orthorhombic Tl$_2$PbO$_3$ [Cmcm, orthorhombic] / DFT-PBE (remark: doubtful: it includes the strain energy of another functional's geometry) / energy of formation: -0.68 eV per atom
monoclinic InGa$_2$Al$_3$As$_6$ [Cm, monoclinic] / PBEsol+D3(BJ) (remark: doubtful: it includes the strain energy of another functional's geometry) / energy of formation: -0.28 eV per atom
rhombohedral C$_5$Si$_9$ [R3m, rhombohedral] / MACE-MPA-0 (machine-learned potential) / energy of formation: 0.07 eV per atom
tetragonal TaSbS$_5$ [I4mm, tetragonal] / SevenNet-0 (machine-learned potential) / energy of formation: -0.15 eV per atom
monoclinic AgP$_2$ (silver diphosphide) [P2$_1$/c, monoclinic] / PBE+D3(BJ) / energy of formation: -0.02 eV per atom [measured: formation enthalpy -11 kcal/mol (298 K)]
tetragonal ordered Sn$_{0.2}$Ge$_{0.8}$Se [I4/mmm, tetragonal] / DFT-PBE / energy of formation: -0.24 eV per atom
tetragonal AuGaO$_2$ [P4/mmm, tetragonal] / DFT (LDA) / energy of formation: -0.56 eV per atom
rhombohedral Hf$_5$O$_4$N [R-3m, rhombohedral] / DFT-PBEsol / energy of formation: -2.22 eV per atom
orthorhombic ErMn$_2$As$_2$ [Cmcm, orthorhombic] / DFT-PBE / energy of formation: -0.37 eV per atom
cubic AlScO$_3$ [Pm-3m, cubic] / DFT (LDA) / energy of formation: -3.31 eV per atom
cubic Mg$_2$TlGa [F-43m, cubic] / PET-OMat-S (machine-learned potential) / energy of formation: 0.03 eV per atom
t-hafnia / DFT-PBE (remark: doubtful: it includes the strain energy of another functional's geometry) / energy of formation: -3.57 eV per atom [measured: HfO2 (phase not stated): formation enthalpy -1110 kJ/mol]
rhombohedral ordered In$_{0.5}$Ga$_{0.5}$N [R-3m, rhombohedral] / MACE-MPA-0 (machine-learned potential) / energy of formation: 0.15 eV per atom
monoclinic PtMgSe$_2$ [C2/m, monoclinic] / PET-MAD-S 1.6 (machine-learned potential) / energy of formation: -0.80 eV per atom
tetragonal CaIn$_2$Te$_4$ [I-4, tetragonal] / SevenNet-l3i5+D3(BJ) (machine-learned potential) / energy of formation: -0.59 eV per atom
NiSi [Pmmn] / RPBE (remark: doubtful: it includes the strain energy of another functional's geometry) / energy of formation: -0.41 eV per atom [measured: NiSi (Pnma): formation enthalpy -20.5 kcal/mol, or -0.444 eV/atom (298 K)]